DFT results

1. amorphous In-Ga-O with In:Ga = 1:2, O atom (bonded to 3 Ga at 1.86 to 1.91 Å), defect-free, quenched sample 3: r2SCAN with semicore states (remark: such values missed their lab check; a learned potential made the glass) ¹⁷O quadrupolar coupling constant C_Q 4.41 MHz
2. boundary diffusion of Mn in fcc Ir along the Σ11 (113)[1-10] symmetric tilt boundary: RPBE (remark: the same calculation in r2SCAN missed its lab check) energy barrier for migration along [1-10] of the pair formed by Mn on an Ir site and an Ir vacancy 1.20 eV, energy barrier for migration along [33-2] of the pair formed by Mn on an Ir site and an Ir vacancy 2.26 eV